Calculated properties

With PET-OMat-S (machine-learned potential), we obtain for a Bi dopant on a Mo site (site 1 of 2) in MoN (P6₃/mmc) (1 in 16) a substitution energy of 6.4 eV.
Calculations on a Sb dopant on a Te site (site 1 of 4) in WMo₃S₄Te₄ (P3m1) (1 in 12) with DFT-PBE (remark: doubtful: it includes the strain energy of another functional's geometry) yield a substitution energy of 1.0 eV.
Calculations on Cd substituting for Al in In2AlGaO6 (R3) (1 in 4) with DFT-PBE yield a substitution energy of 6.6 eV.
With r2SCAN+D3(BJ), we obtain for Ta substituting for Mo (site 2 of 2) in WMoTe2SSe (P1) (1 in 4) a substitution energy of -0.2 eV.
With DFT-PBEsol, we obtain for a Si dopant on an Al site (site 4 of 5) in WMoAl₁₀ (P312) (1 in 30) (remark: doubtful: it includes the strain energy of another functional's geometry) a substitution energy of 0.4 eV.
With PET-OMat-S (machine-learned potential), we obtain for Sn substituting for P (5-fold site) in AgP2 (P21/c) (1 in 16) a substitution energy of 0.4 eV.
With DFT-PBEsol, we obtain for Sn substituting for In in InGaAlAs3 (P3m1) (1 in 4) (remark: doubtful) a substitution energy of 0.8 eV.
Calculations on an In dopant on a Pb site in PbCdTe₂ (R-3m) (1 in 7) with SevenNet-l3i5 (machine-learned potential) yield a substitution energy of 0.3 eV.
With PW91, we obtain for Cd substituting for Na in Na2CaOF2 (P4/mmm) (1 in 8) a substitution energy of 2.4 eV.
Calculations on an As dopant on a Ge site in Ti₄GeC₃ (P-43m) (1 in 4) with PET-OMAD-S+D3(BJ) (machine-learned potential) yield a substitution energy of -1.8 eV.
Calculations on Pb substituting for In in CdInAlO4 (R3m) (under +1.5% of biaxial strain in the (0001) plane (on the ordered crystal's own axes), 1 in 4) with DFT-PBEsol yield a substitution energy of 2.1 eV.
Calculations on a Ga dopant on a Sn site in Sr₂HfSnO₆ (I4/m) (1 in 4) with DFT-PBEsol (remark: doubtful: it includes the strain energy of another functional's geometry) yield a substitution energy of 1.1 eV.
With DFT-r2SCAN, we obtain for an In dopant on a Sn site in Ba₂TiSnO₆ (Fm-3m) (1 in 4) a substitution energy of 2.0 eV.
Calculations on a Ba dopant on a K site in K₂ZrO₃ (Pnma) (1 in 8) with WC (remark: doubtful: it includes the strain energy of another functional's geometry) yield a substitution energy of 0.3 eV.
Calculations on a Nb dopant on a Mo site in MoN₂ (P6₃/mmc) (1 in 8) with MACE-MPA-0 (machine-learned potential) yield a substitution energy of -1.4 eV.
With PET-OMAD-S (machine-learned potential), we obtain for an Al dopant on a Si site (site 2 of 3) in Pt₄GeSi₃ (Pm) (1 in 12) a substitution energy of -0.7 eV.
Calculations on a Ge dopant on an As site in InAlAsSb (R3m) (1 in 7) with DFT-PBEsol yield a substitution energy of 0.7 eV.
With MACE-MPA-0 (machine-learned potential), we obtain for Co substituting for Pd in IrPdGe (P4/nmm) (1 in 8) a substitution energy of 1.1 eV.
With DFT (LDA), we obtain for a Sb dopant on a Te site (site 2 of 4) in In₃Ga₃Se₂Te₄ (Cm) (1 in 12) (remark: doubtful: it includes the strain energy of another functional's geometry) a substitution energy of 1.2 eV.
Calculations on a P dopant on a C site (next to 6 Nb) in TiNb₃Al₂C₂ (P3m1) (1 in 8) with PET-OMAD-S (machine-learned potential) yield a substitution energy of 1.4 eV.
With DFT-PBE, we obtain for B substituting for Si in SnSiGe2 (R3m) (1 in 7) a substitution energy of 1.1 eV.
Calculations on a N dopant on an O site in SrBi₂O₆ (P-31m) (1 in 18) with MACE-MPA-0+D3(BJ) (machine-learned potential) yield a substitution energy of 4.3 eV.
With DFT-PBE, we obtain for an Al dopant on a Si site in Pd₂GeSi (Pmc2₁) (1 in 8) a substitution energy of -0.7 eV.
Calculations on a Bi dopant on a Si site in willemite-II Si₃N₄ (I-43d) (1 in 12) with r2SCAN+D3(BJ) (remark: doubtful: it includes the strain energy of another functional's geometry) yield a substitution energy of 7.3 eV.
With SevenNet-0 (machine-learned potential), we obtain for a Hg dopant on an In site (site 1 of 2) in InGaAlN₃ (P3m1) (1 in 6) a substitution energy of 2.8 eV.
With DFT-PBEsol, we obtain for a vanadium dopant on a Re site in TiReSi (P31m) (1 in 9) a substitution energy of 0.5 eV.
With DFT (LDA), we obtain for a P dopant on a Ge site in GeSi₅ (P-1) (1 in 4) (remark: doubtful: it includes the strain energy of another functional's geometry) a substitution energy of 0.1 eV.
With DFT (LDA), we obtain for an Au dopant on a Ru site (next to 6 Pt and 6 Ru) in Ru₂Pt (R32) (1 in 16) (remark: doubtful: it includes the strain energy of another functional's geometry) a substitution energy of 1.3 eV.
Calculations on Ge substituting for As (next to 4 Ga) in InGaPAs (R3m) (1 in 8) with DFT-r2SCAN yield a substitution energy of 1.3 eV.
With PET-OMat-S (machine-learned potential), we obtain for a Ca dopant on a Ba site in Ba₂HfZrO₆ (P4/mmm) (1 in 6) a substitution energy of 0.6 eV.
With DFT (LDA), we obtain for a Ge dopant on a N site (next to 3 Al and 1 Ga) in GaAlNP (Pm) (1 in 8) (remark: doubtful: it includes the strain energy of another functional's geometry) a substitution energy of 2.5 eV.
With PET-OMat-S+D3(BJ) (machine-learned potential), we obtain for a Te dopant on an As site (site 2 of 5) in In₃Al₂As₅ (Cm) (1 in 15) a substitution energy of 0.1 eV.